Al6Pd4NbHf5 (Amm2) by PET-OMAD-S (machine-learned potential) (remark: doubtful: the cell and its end members may not have kept one structure) -> ΔE_mix vs. P-62m Hf3Pd2Al3 and P-62m Nb3Pd2Al3 4.442 meV atom⁻¹
Na2GeO3 (Cm), V_Na^{0} defect, supercell size: 36 atoms by HSE12 -> computed widest band gap in the vicinity of the Fermi level 4.387 eV, computed occupied-unoccupied gap 0.511 eV, net spin magnetisation per cell 1 μ_B, highest spin moment of any atom 0.596 μ_B
Ga4In3P4As3 (R3m), In_As^{0} defect (next to 1 Ga and 3 In), supercell size: 42 atoms by GAM (remark: doubtful: the moment doesn't fit the electron count, so bands are partly filled on this k-mesh) -> computed occupied-unoccupied gap 0.000 eV
Sn2CuNi (P-3m1) by r2SCAN+rVV10 -> cell volume per atom 17.5 Å3/atom
NbTa2SiC4 (P3m1), (11-20) slab, film 6.6 angstroms in thickness by SOGGA (remark: doubtful: it includes the strain energy of another functional's geometry) -> γ_surf 2.17 J/m2
IrRb3O4 (I4/mmm), Cl_O defect, Cl doping level: 25% by HSE06 hybrid DFT (remark: doubtful) -> computed widest band gap in the vicinity of the Fermi level 2.388 eV
SnTiZr (I4/mmm), (100) slab, film 4.0 angstroms in thickness by DFT (PBEsol) (remark: doubtful) -> highest spin moment of any atom 0.807 μ_B
Ag3CdPt (Cm) by SOGGA -> density of states N(E) averaged over approximately EF ± 0.4 eV 0.310 states/eV per atom
Al5RhTi (P4/mmm), Co_Rh defect, 1 out of 4 by DFT (PBEsol) -> density of states N(E) averaged over approximately EF ± 0.4 eV 0.411 states/eV per atom
MoV3 (Fm-3m), Nb_Mo defect, 1 out of 8 by DFT (PBEsol) -> density of states N(E) averaged over approximately EF ± 0.4 eV 1.395 states/eV per atom
Cu4As (I4/m), (110) surface, 12.3 Å film by HSE06 hybrid DFT (remark: doubtful: it includes the strain energy of another functional's geometry) -> γ_surf 1.23 J/m2
Ir4Zr3HfCa2 (C222) by DFT (PBEsol) -> cell volume per atom 21.8 Å3/atom
In2NP (P3m1), Te_P defect (site 1 of 2), 1 out of 8 by DFT (PBEsol) -> ΔE_sub 0.45 eV
Ga2PtCa (Cmcm), (010) slab, film 10.1 angstroms in thickness by r2SCAN meta-GGA -> density of states N(E) averaged over approximately EF ± 0.2 eV 0.454 states/eV per atom
Ag4SiGeS6 (Cm) by r2SCAN meta-GGA -> cell volume per atom 21.8 Å3/atom
Mo8Ta (I4/mmm) by DFT (PBEsol) -> density of states N(E) averaged over approximately EF ± 0.4 eV 0.548 states/eV per atom